Crystal & Case & Functional & Remark & Interaction energy at a separation of 1.2 Å [eV] & Interaction energy at a separation of 1.3 Å [eV] & Interaction energy at a separation of 1.4 Å [eV] & Interaction energy at a separation of 1.5 Å [eV] & Interaction energy at a separation of 1.6 Å [eV] & Interaction energy at a separation of 1.8 Å [eV] \\
\hline
Sc + Mo system (two neutral atoms in free space) & most stable electronic state found, E = 0 for the dissociated atoms & scalar-relativistic r2SCAN & not checked against measurements & 41.71 & 24.68 & 13.88 & 7.200 & 3.299 & -0.466 \\